Computed values

According to r2SCAN on r2SCAN+rVV10 geometries, a surface Ga atom (bonded to 3 As, and to N of the adsorbate; 0.1 Å below the adsorbate-free surface's top heavy atom) beside the adsorbed product of the step SiMe3(NMe2) → SiMe3* + NMe2* on bare GaAs(110) surface (coverage = 0.74/nm2) (remark: the product may have lower forms) has a Bader charge of Ga (ground state) of 1.01 e and a Bader charge of Ga (with the core hole, counting its charge) of 1.02 e.